Task: estimate the r2SCAN result for K on Si's site in diamond cubic Si [Fd-3m] (neutral, 1 unpaired electron, K relaxed off the site).
Answer: distance from K to Si (the 2 nearest Si among the neighbors of K and of its starting site) 2.91 Å and distance from K to Si (the 3rd to 4th nearest Si among the neighbors of K and of its starting site) 3.08 Å